MoTaNb2C2 (P3m1)
functional: WC
remark: doubtful: it includes the strain energy of another functional's geometry
formation energy: -0.50 eV per atom

ScIn3O6 (#146)
functional: r2SCAN+rVV10
formation energy: -2.38 eV per atom

GaAl4As4Bi (#119)
functional: PET-OMat-S (machine-learned potential)
formation energy: -0.30 eV per atom

In3AlAs2P2 (#156)
functional: PET-OMat-S (machine-learned potential)
formation energy: -0.28 eV per atom

InBNAs (#38)
functional: r2SCAN+rVV10
formation energy: -0.19 eV per atom

ordered InSe0.25S0.75 (#6)
functional: vdW-DF-C09
formation energy: -0.61 eV per atom

Sr2CaAu (#99)
functional: r2SCAN+rVV10
formation energy: -0.38 eV per atom

Sr2ZnBi2 (#36)
functional: PBEsol+D3
remark: doubtful: it includes the strain energy of another functional's geometry
formation energy: -0.70 eV per atom